compound  symmetry  theory  result
CuPt2Mg  I4/mmm  r²SCAN  field gradient Vzz (Mg) -0.88 ×10²¹ V/m²; field gradient's asymmetry (Mg) 0.00; quadrupole coupling size (Mg) 4.25 MHz; highest NQR line (Mg) 1.27 MHz; field gradient Vzz (Cu) -1.93 ×10²¹ V/m²; field gradient's asymmetry (Cu) 0.00
InBa2F8  C2/m  r²SCAN  field gradient Vzz (Ba) 12.1 ×10²¹ V/m²; field gradient's asymmetry (Ba) 0.80; quadrupole coupling size (Ba) 69.2 MHz; highest NQR line (Ba) 38.1 MHz; field gradient Vzz (In) 24.6 ×10²¹ V/m²; field gradient's asymmetry (In) 0.22
UMo6S8  R-3  r²SCAN  field gradient Vzz (Mo) 3.41 ×10²¹ V/m²; field gradient's asymmetry (Mo) 0.89; quadrupole coupling size (Mo) 1.81 MHz; highest NQR line (Mo) 0.488 MHz
MgPt7Sn2P2  I4/mmm  r²SCAN  field gradient Vzz (P) -2.43 ×10²¹ V/m²; field gradient's asymmetry (P) 0.00
GaRhNiLa  R3m  r²SCAN  field gradient Vzz (La) -13.9 ×10²¹ V/m²; field gradient's asymmetry (La) 0.00; quadrupole coupling size (La) 69.4 MHz; highest NQR line (La) 14.9 MHz; field gradient Vzz (Ni) 4.72 ×10²¹ V/m²; field gradient's asymmetry (Ni) 0.00
C6H16CdN2O11  C2/c  r2SCAN+rVV10  field gradient Vzz (N) -6.63 ×10²¹ V/m²; field gradient's asymmetry (N) 0.41; quadrupole coupling size (N) 3.28 MHz; highest NQR line (N) 2.80 MHz; field gradient Vzz (Cd) 6.92 ×10²¹ V/m²; field gradient's asymmetry (Cd) 0.71
TiK2O2S  C2/c  r²SCAN  field gradient Vzz (S) -2.35 ×10²¹ V/m²; field gradient's asymmetry (S) 0.55; quadrupole coupling size (S) 3.94 MHz; highest NQR line (S) 2.07 MHz
Ca2ZnSn3  P63/mmc  r²SCAN  field gradient Vzz (Ca) 0.73 ×10²¹ V/m²; field gradient's asymmetry (Ca) 0.00; quadrupole coupling size (Ca) 0.719 MHz; highest NQR line (Ca) 0.154 MHz; field gradient Vzz (Zn) 8.91 ×10²¹ V/m²; field gradient's asymmetry (Zn) 0.00